DFT results

Compound  Symmetry  System  Method  Result
GaAlS3  Cmc21, no. 36  biaxial ε∥ = -0.75%, (010) plane  PET-OMAD-S+D3(BJ) (machine-learned potential)  E(ε) − E(0) 1.217 meV/atom; mean biaxial stress (tension positive) -1.432 GPa
In3GaPAs3  P3m1, no. 156  biaxial ε∥ = -0.75%, (0001) plane  MACE-MPA-0+D3(BJ) (machine-learned potential)  E(ε) − E(0) 1.189 meV/atom; mean biaxial stress (tension positive) -0.969 GPa
M-niobium pentoxide  -  [110] axis strained uniaxially by +2%  r2SCAN+SOC  E(ε) − E(0) 4.586 meV/atom; uniaxial stress σ (positive in tension) 4.872 GPa
gamma-nickel  -  [111] axis strained uniaxially by -1.5%  MACE-MPA-0 (machine-learned potential)  E(ε) − E(0) 2.647 meV/atom; uniaxial stress σ (positive in tension) -5.204 GPa